An O atom (bonded to 2 Ga and 1 Zn; 2.94 Å from the defect) at an O vacancy (charge 0; the missing O was bonded to 2 Ga and 1 Zn; nearest metals Ga at 1.6 Å, Zn at 1.6 Å, Ga at 1.7 Å, Zn at 3.1 Å and In at 3.3 Å) in amorphous InGaZnO4 was studied in HSE06 on r2SCAN geometries (remark: such values missed their lab check; a learned potential made the glass), where its quadrupole coupling C_Q of ¹⁷O equals 5.47 MHz.